When RbAsS3 (Immm) (on the lattice of CsAsS3) is calculated with HSE, the calculated energy gap is 2.67 eV.